## orthorhombic B4Co3FeY2 (C222)
DFT (PBEsol) results
mean interatomic distance between iron and its 4 nearest neighbouring atoms: 1.965 angstrom

## orthorhombic B4C2Fe3Lu2Ni (C222)
DFT (LDA) results
mean interatomic distance between iron and its 4 nearest neighbouring atoms: 2.062 angstrom